Calculated properties

- scandia (R-3c), constrained to the In2O3 lattice: GGA-PBEsol calculated band gap 3.8 eV [measured: unstrained Sc2O3 (cubic, Ia-3): band gap 6.0 eV]
- barium aluminum hafnium oxide (BaAl2HfO6) (R32): PBE+U calculated band gap 3.2 eV
- ordered Ga0.5Al0.5Sb0.25As0.75 (R3m): DFT-LDA calculated band gap 0.2 eV
- lithium metasilicate (Cmc21), -3.6% (001) biaxial strain: DFT-LDA calculated band gap 5.6 eV
- CuNbO3 (R-3c), +2% biaxial strain in the (0001) plane: HSE06 hybrid DFT calculated band gap 1.4 eV [measured: unstrained CuNbO3 (C2/m): band gap 2.0 eV (approximate value)]
- hafnium diselenide (P63/mmc): rSCAN calculated band gap 0.0 eV [measured: HfSe2 (P-3m1): band gap 1.1 eV]
- zirconium silicate (P-421m), under 2.5 GPa: PBE0@PBE calculated band gap 5.5 eV [measured: ZrSiO4 (phase not stated) at ambient pressure: band gap 6.5 eV]
- GaB7N8 (Imm2): vdW-DF calculated band gap 1.3 eV